DFT results

crystal  system  functional  remark  result
O out-diffusion at the stepped Rh(211) surface  oxygen overlayer of 9.9 atoms/nm² (7 per cell), most loosely bound atom migrating from its most stable interstitial site in the top 2.15 Å to its most stable adsorption site, others left adsorbed  rev-vdW-DF2  not checked against measurements; metastable, as a structure with another adatom moved lies lower; the saddle leads to a state with another adatom moved  overall energy barrier without zero-point correction 0.00 eV
F diffusion into the Co/Si-terminated CoSi2(110) surface  most weakly bound F adatom at a coverage of 9.9 atoms/nm² (8 per cell), the rest remaining adsorbed, from its most stable surface site to its most stable subsurface site within 2.15 Å of the surface  BEEF-vdW on rescaled rev-vdW-DF2 geometries  not checked against measurements; the shallow and deep sites lie at nearly one depth; the layer reconstructs the surface, and other reconstructions may be lower; metastable, as a structure with a displaced host atom lies lower; the saddle leads to a state with another adatom moved  overall energy barrier without zero-point correction 3.38 eV
surfaceward diffusion of H at RhSi(011) with the MnP structure (Si termination)  lattice parameters b < a < c, adsorbed H at 10.1 atoms/nm² (8 per cell), the weakest-bound one taken from its lowest-energy site up to 2.15 Å deep to its lowest-energy surface site, others left on the surface  r²SCAN+rVV10 on rescaled rev-vdW-DF2 geometries  not checked against measurements  overall energy barrier without zero-point correction 0.12 eV
amorphous HfF4  ligand transfer F* + Al(C2H5)3 → C2H5* + AlF(C2H5)2, which hands C2H5 to a top Hf atom (originally bonded to 6 F), 1.39 nm² cell  RPBE//r²SCAN+rVV10  r2SCAN+rVV10 missed its lab check on barriers; a higher saddle may lie on the way; a lower path may exist; a more strongly bound state lies off this path; one site of one small amorphous model  overall energy barrier, desorption included (largest energy rise from any state to any later state) 0.59 eV
(101) α-cristobalite SiO2 bearing 4.9 NH2 groups per nm²  etch step (*O)3Si(NH2) + HF(g) + H2O(g) → (*O)2SiF(NH2) + *OH + H2O(g) (HF breaking the Si-O back bond, with H2O as the proton's relay), in-plane cell area of 1.63 nm²  HSE06-D3(BJ)//r²SCAN+rVV10 with a ωB97M-V cluster correction  r2SCAN+rVV10 missed its lab check on barriers; a better way to the gas may need less; a lower path may exist; the surface is metastable, as it has a lower form  overall activation energy (maximum energy rise from any state to any later state, desorption included) 1.70 eV
boron in-diffusion at Ru(10-10)  1.4 B atoms/nm², from the lowest-energy site within 2.15 Å below the surface to the lowest-energy site at a depth of 2.15–4.3 Å  BEEF-vdW on rescaled rev-vdW-DF2 geometries  not checked against measurements; a host atom moved far off its site  overall energy barrier without zero-point correction 2.42 eV
surface-fluorinated rutile-type SnO2(110) with an areal F density of 9.3 nm⁻²  ligand transfer F* + Hhfac → hfac* + HF, which hands hfac to a top Sn atom (originally bonded to 5 O and 1 F), cell area 1.29 nm²  RPBE//r²SCAN+rVV10  r2SCAN+rVV10 missed its lab check on barriers; a lower path may exist; its electronic state is in doubt; sensitive to the slab's thickness  overall energy barrier, desorption included (largest energy rise from any state to any later state) 1.85 eV
β-Si3N4(0001) terminated with 6.0 NH2 and 6.0 NH groups per nm²  reaction N-SiHCl2* + H → N-SiCl2* + H2 (hydrogen abstraction by a radical; following N-H* + SiHCl3 → N-SiHCl2* + HCl; the grafted Si is bonded to one NH of the surface), simulation cell of area 1.50 nm²  HSE06-D3(BJ)//r²SCAN+rVV10 with a ωB97M-V cluster correction  not checked against measurements; no saddle was found  overall activation energy (maximum energy increase from any state to any later state, including desorption) 0.05 eV
O diffusing inward at the Si-terminated hexagonal MoSi2(10-11) surface  from the most stable adsorbed state of O to its most stable absorbed state at depth ≤ 2.15 Å, at 1.4 atoms/nm²  rev-vdW-DF2  not checked against measurements; the saddle leads to a state with a displaced host atom  overall energy barrier without zero-point correction 2.46 eV; zero-point energy (ZPE) contribution to the activation barrier -0.04 eV; frequency prefactor evaluated at 300 °C 8.8e+12 s⁻¹
outward migration of nitrogen at the Si/Ti-terminated (0001) surface of Ti5Si3  N coverage 4.2 nm⁻² (2 per cell), least strongly bound atom, lowest-energy site at depth 2.15–4.3 Å → lowest-energy subsurface site at depth ≤ 2.15 Å, others stay on the surface  r²SCAN+rVV10 on rescaled rev-vdW-DF2 geometries  not checked against measurements; the slab may have a lower magnetic state  overall energy barrier without zero-point correction 3.50 eV
amorphous-state AlOF  ligand transfer F* + BBr3 → Br* + BFBr2, which hands Br to a top Al atom (originally bonded to 4 F and 2 O), cell area 1.39 nm²  r²SCAN+rVV10  this method missed its lab check on barriers; a lower path may exist; includes a rearrangement after desorption; one site of one small amorphous model; the saddle may be that of another motion; the starting site has a lower form  overall energy barrier, desorption included (largest energy rise from any state to any later state) 0.96 eV
H-terminated Si(100)-(2×1) with one H per dimer atom  reaction Si-H* + Al(OiPr)3 → Si-Al(OiPr)2* + iPrOH (ligand exchange on a hydrogen-ended surface), simulation cell of area 1.18 nm²  rev-vdW-DF2//r²SCAN+rVV10  not checked against measurements  overall activation energy (maximum energy increase from any state to any later state, including desorption) 1.21 eV
O diffusion into the Si/Ti-terminated TiSi(210) surface  axes b < c < a, the most weakly bound atom of an adsorbed layer of 10.3 O atoms/nm² (10 per cell), with the others left on the surface, from its most stable site on the surface to that up to 2.15 Å deep  RPBE on rescaled rev-vdW-DF2 geometries  not checked against measurements  overall energy barrier without zero-point correction 0.67 eV
hydroxylated hexagonal-phase La2O3 (0001) (OH coverage = 10.0 nm⁻²)  reaction O-H* + O-Ta(NtBu)(NEt2)2* → (O)2Ta(NtBu)(NEt2)* + HNEt2 (later ligand exchange; following O-H* + Ta(NtBu)(NEt2)3 → O-Ta(NtBu)(NEt2)2* + HNEt2; the grafted Ta is bonded to one O and one OH of the surface), surface supercell of 1.20 nm²  HSE06-D3(BJ)//r²SCAN+rVV10  r2SCAN+rVV10 missed its lab check on barriers; may be largely strain; other bonds change too; the path ends above the lowest product, and the step's own rise may be far lower  overall activation energy, largest rise from any state to a later one, with desorption included 1.24 eV
ZnF2(110) with one added ZnF2 unit  ligand transfer F* + SiCl4 → Cl* + SiFCl3, which hands Cl to the added Zn atom (originally bonded to 5 F), cell area 1.65 nm²  r²SCAN+rVV10  this method missed its lab check on barriers; a barrierless path may exist; the product has a lower form  overall energy barrier, desorption included (largest energy rise from any state to any later state) 0.87 eV
LiF surface with (100) orientation  ligand transfer F* + In(CH3)3 → CH3* + InF(CH3)2, which hands CH3 to a top Li atom (originally bonded to 5 F), cell area 1.18 nm²  HSE06-D3(BJ)//r²SCAN+rVV10  r2SCAN+rVV10 missed its lab check on barriers; a higher saddle may lie on the way; no saddle was found; the ligand ends on another atom  overall energy barrier, desorption included (largest energy rise from any state to any later state) 3.23 eV
outdiffusion of sulfur at the NiSi2(111) surface with Si termination  absorbed S (up to 2.58 Å deep) to adsorbed, each in its lowest-energy site, 2.0 atoms/nm²  r²SCAN+rVV10 on rescaled rev-vdW-DF2 geometries  not checked against measurements; a host atom moved far off its site; metastable, as a structure with a displaced host atom lies lower; the saddle leads to a state with a displaced host atom  overall energy barrier without zero-point correction 0.12 eV
Si0.5Ge0.5(100) (2×1) reconstruction with one F on each atom of the dimers  etch step (*Ge)GeF3 + H(g) → *Ge• + GeHF3(g) (H• breaking the last Ge-Ge back bond; once the site has reacted with 2 F2), cell area 1.22 nm²  rev-vdW-DF2//r²SCAN+rVV10  r2SCAN+rVV10 missed its lab check on barriers; its electronic state is in doubt; no saddle was found; one random arrangement of the alloy; semilocal DFT tends to lower or remove radicals' barriers  overall energy barrier, desorption included (largest energy rise from any state to any later state) 0.51 eV
adsorbate-free rutile-type TiO2(110)  etch step *OH + *OH → *O + H2O(g) (H2O forming from OH and a neighbouring OH; once the site has reacted with 2 HCl), cell area 1.15 nm²  ωB97M-V//r²SCAN+rVV10  not checked against measurements; a better way to the gas may need less; sensitive to the slab's thickness; the initial surface may have a lower form  overall energy barrier, desorption included (largest energy rise from any state to any later state) 2.34 eV
fluorinated monoclinic ZrO2(-111), with 18.0 F per nm²  ligand transfer F* + HCOOH → HCOO* + HF, which hands HCOO to a top Zr atom (originally bonded to 5 F and 3 O), 1.33 nm² cell  RPBE//r²SCAN+rVV10  r2SCAN+rVV10 missed its lab check on barriers; the product has a lower form; the starting site has a lower form; the surface is metastable, as it has a lower form  overall energy barrier, desorption included (largest energy rise from any state to any later state) 1.20 eV
hydroxylated w-ZnO(10-10) (3.0 terminal OH, 3.0 bridging OH and 3.0 H2O per nm²)  reaction O-H* + SiH(NMe2)3 → O-SiH(NMe2)2* + HNMe2 (first ligand exchange), surface supercell of 1.34 nm²  r²SCAN+rVV10  this method missed its lab check on barriers; a higher saddle may lie on the way; a lower path may exist; the path ends above the lowest product, and the step's own rise may be far lower  overall activation energy, largest rise from any state to a later one, with desorption included 0.48 eV
outward diffusion of O at the W(100) surface  1.2 O atoms/nm², from its most stable site up to 2.15 Å deep to that on the surface  RPBE on rescaled rev-vdW-DF2 geometries  the same calculation in rev-vdW-DF2 missed its lab check  overall energy barrier without zero-point correction 0.57 eV
outward diffusion of N at the Al-terminated Al3Ta(110) surface  1.4 N atoms/nm², from its most stable site 2.15 to 5 Å deep to that up to 2.15 Å deep  r²SCAN+rVV10 on rescaled rev-vdW-DF2 geometries  not checked against measurements  overall energy barrier without zero-point correction 1.19 eV
inward diffusion of H at the Mo(100) surface  the most weakly bound atom of an adsorbed layer of 10.1 H atoms/nm² (8 per cell), with the others left on the surface, from its most stable site on the surface to that up to 2.15 Å deep  BEEF-vdW on rescaled rev-vdW-DF2 geometries  not checked against measurements; the saddle leads to a state with another adatom moved  overall energy barrier without zero-point correction 0.91 eV
outward diffusion of O at the Si/Ti-terminated C54-TiSi2(131) surface  axes a < b < c, the most weakly bound atom of an adsorbed layer of 5.4 O atoms/nm² (4 per cell), with the others left on the surface, from its most stable site up to 2.15 Å deep to that on the surface  r²SCAN+rVV10 on rescaled rev-vdW-DF2 geometries  not checked against measurements; metastable, as a structure with another adatom moved lies lower; a lower route may have been missed; the saddle leads to a state with another adatom moved  overall energy barrier without zero-point correction 0.13 eV
amorphous Si2N2O with surface concentrations [NH2] = 1.7 nm⁻², [OH] = 3.4 nm⁻² and [NH] = 3.4 nm⁻²  etch step (*O)SiF3 + HCl(g) → *OH + SiClF3(g) (HCl breaking the last Si-O back bond; once the site has reacted with 2 HF; the site also has a dative bond to *NH2), Si with initial-state bonds to F at 1.64, 1.64 and 1.67 Å, to N at 1.75 Å and to O at 1.77 Å, 1.77 Å bond cleaving, in a 1.18 nm² cell  HSE06-D3(BJ)//r²SCAN+rVV10  r2SCAN+rVV10 missed its lab check on barriers; a higher saddle may lie on the way; a proton is already shared or passed in the adsorbed state; includes a rearrangement after desorption; its edge-sharing tetrahedra may be unusually reactive; one patch of a glass that a learned potential made; one site of one small amorphous model; other bonds change too; the reference surface relaxed to a lower form; the surface is metastable, as it has a lower form  overall activation energy (maximum energy rise from any state to any later state, desorption included) 2.99 eV
hydroxylated m-HfO2(-111) with 2.3 terminal and 2.3 bridging OH per nm²  reaction O-H* + ZrBr4 → O-ZrBr3* + HBr (first ligand exchange), simulation cell of area 1.31 nm²  r²SCAN+rVV10  this method missed its lab check on barriers; a barrierless path may exist; a higher saddle may lie on the way; a lower path may exist; other bonds change too; the path ends above the lowest product, and the step's own rise may be far lower  overall activation energy (maximum energy increase from any state to any later state, including desorption) 1.77 eV
LaF3 surface with (0001) orientation  ligand transfer F* + Al(CH3)3 → CH3* + AlF(CH3)2, which hands CH3 to a top La atom (originally bonded to 9 F; already with 2 CH3 in place of as many F), cell area 1.33 nm²  rev-vdW-DF2//r²SCAN+rVV10  r2SCAN+rVV10 missed its lab check on barriers; a higher saddle may lie on the way; the barrier may be largely the molecule's release from another site; the ligand ends on another atom  overall energy barrier, desorption included (largest energy rise from any state to any later state) 2.11 eV
inward diffusion of N at the ferromagnetic Co(0001) surface  the most weakly bound atom of an adsorbed layer of 4.2 N atoms/nm² (2 per cell), with the others left on the surface, from its most stable site up to 2.15 Å deep to that 2.15 to 4.3 Å deep  BEEF-vdW on rescaled rev-vdW-DF2 geometries  not checked against measurements  overall energy barrier without zero-point correction 1.41 eV
hydroxylated bixbyite In2O3(111) with 3.4×10¹⁴ cm⁻² bridging OH groups  reaction O-H* + O-In(NMe2)2* → (O)2In(NMe2)* + HNMe2 (later ligand exchange; following O-H* + In(NMe2)3 → O-In(NMe2)2* + HNMe2; the grafted In is bonded to two O of the surface), surface supercell of 1.78 nm²  rev-vdW-DF2//r²SCAN+rVV10  r2SCAN+rVV10 missed its lab check on barriers; other bonds change too; the path ends above the lowest product, and the step's own rise may be far lower  overall activation energy, largest rise from any state to a later one, with desorption included 1.93 eV
nitrogen in-diffusion at the Al-terminated (001) surface of θ-CuAl2  adsorbed nitrogen at 5.5 atoms per nm² (4 per cell), only the most loosely bound atom below the surface, moving from its most favorable site at most 2.15 Å deep to the most favorable one between 2.15 and 5 Å deep  BEEF-vdW on rescaled rev-vdW-DF2 geometries  not checked against measurements; a whole plane shifted sideways, so it may depend on the slab's size  overall energy barrier without zero-point correction 1.03 eV
penetration of atomic fluorine into the silicon-terminated (011) surface of IrSi  axes b < a < c, 1.3 F atoms/nm², from its most stable site up to 2.15 Å deep to that 2.15 to 4.3 Å deep  RPBE on rescaled rev-vdW-DF2 geometries  not checked against measurements; a host atom moved far off its site; a whole plane shifted sideways, so it may depend on the slab's size  overall energy barrier without zero-point correction 0.93 eV